| crystal | symmetry | case | functional | average DOS within approximately ±0.2 eV of the Fermi level [states/eV per atom] |
|---|---|---|---|---|
| Cs2WBr6 | Fm-3m | (110) surface, 11.2 Å film | AM05 | 1.445 |